DFT-r2SCAN gives TlCuF3(100) in I4/mcm (8.9 Å film) a density of states N(E) averaged over approximately E_F ± 0.2 eV of 0.255 states/eV per atom.
PET-OMat-S+D3(BJ) (machine-learned potential) gives InSbSe in Cm a B_0 of 20 GPa.